DFT results

With MS0, we obtain for K₄SeSO₆ (No. 156) (biaxially strained by -3% in the (0001) plane) an atomic volume of 18.2 Å³ per atom.
Calculations on In2TeS (Pmn21) with DFT (LDA) yield a calculated energy gap of 0.45 eV.
Calculations on Mn$_2$N (P6$_3$/mmc, no. 194) (+2.4% biaxial strain in the (0001) plane) with vdW-DF-cx yield a near-Fermi-level density of states (DOS, window half-width ≈ 0.2 eV) of 0.809 states/eV per atom, an E$_{strain}$ of 18.97 meV atom⁻¹ and an average in-plane normal stress (+ tensile, − compressive) of 14.43 GPa.
Calculations on RbK3Cu4O4 (Imm2) with MACE-MPA-0 (machine-learned potential) yield a G$_{VRH}$ of 8.26 GPa, a Hill-averaged Young's modulus of 22.53 GPa, a Γ-point frequency of the computational cell's topmost phonon branch of 595.6 1/cm, an excess enthalpy over a mechanical mixture of Cmcm KCuO and Cmcm RbCuO of 4.520 meV atom⁻¹, a polycrystalline Poisson's ratio ν (Hill average) of 0.363 and a polycrystalline longitudinal sound velocity of 3.485 km/s.
Calculations on CoNiW2P4 (P-3m1) with DFT-HSE06 yield an atomic volume of 13.0 Å³ per atom.
With DFT-r2SCAN, we obtain for CsPb2F5 (I4/mmm) a ΔE$_f$ of -2.64 eV atom⁻¹.
Calculations on HfSnO4 (Cmmm) with PBEsol on HSE06 bands+SOC yield a directionally averaged electron mobility at 300 K of 187.0 cm2/V·s.
Calculations on CaCuC2 (Amm2) with DFT-PBEsol (remark: without LO-TO splitting) yield a highest Γ-point phonon frequency of 1519 1/cm.